{"formula": "vacuum-separated Hf0.5Zr0.5O2 (001) slab containing 6 cation planes and constructed from the non-centrosymmetric orthorhombic structure (space group Pca2_1)", "case": "polar axis c, Hf and Zr in alternate planes, 1×2 cell, with 2 × (OH⁻ added on the positive face and H⁺ added on the negative face), doped with 1 Ba for Hf and 1 O vacancy per 53 Å² cell, dopants in the outermost cation layer at the polarization's negative face", "xc": "r²SCAN+rVV10", "remark": "not checked against measurements", "mean effective coordination number (ECoN) of Ba": 6.1, "mean distance from Ba to its bonded neighbours [Å]": 2.743, "average atoms-in-molecules (AIM) charge on barium [e]": 1.63, "distance from the O vacancy to the nearest Ba atom [Å]": 1.41, "change in bond vectors far from the dopant atoms (mean) [Å]": 0.01}